Calculated properties

Crystal	System	Method	Remark	Result
a-InGaZnO4 (cooling rate 270 K/ps)	O atom (bonded to 4 Zn; 3.09 Å from the defect) at an O vacancy holding one H (charge +1; as H on metal; the missing O was bonded to 1 In and 2 Zn; nearest metals Zn at 1.8 Å, In at 2.2 Å, Zn at 2.3 Å, In at 2.8 Å and Ga at 3.1 Å)	DFT-r2SCAN	such values missed their lab check; a learned potential made the glass; includes a lasting rearrangement of the glass	quadrupole coupling C_Q of ¹⁷O 4.04 MHz; field-gradient asymmetry η 0.46
methylated amorphous SiO2 (a model of SiOCH), with 2.8 Si-CH3 and 1.4 OH per nm², carrying the product of O-H* + Mo(NtBu)2(NMe2)2 → O-Mo(NtBu)2(NMe2)* + HNMe2	H2 adsorbed, 1.45 nm² cell, gas at 10 Pa	transition-state theory on r²SCAN+rVV10	not checked against measurements; one patch of a glass that a learned potential made; the reference surface relaxed to a lower form; the slab may have a lower form	log10 of the equilibrium fractional coverage by the intact molecule, ignoring reactions (250 °C) -8.0